{"formula": "GaInTeS", "sg": "R3m", "xc": "r2SCAN+rVV10+SOC", "remark": "doubtful: it includes the strain energy of another functional's geometry", "energy relative to the composition-weighted average of InGaS2 and InGaTe2 in their R3m forms [meV per atom]": 107.3}
{"formula": "Ga2In2Te3S", "sg": "R3m", "xc": "PBEsol+D3(BJ)", "remark": "doubtful: it includes the strain energy of another functional's geometry", "energy relative to the composition-weighted average of InGaS2 and InGaTe2 in their R3m forms [meV per atom]": 57.49}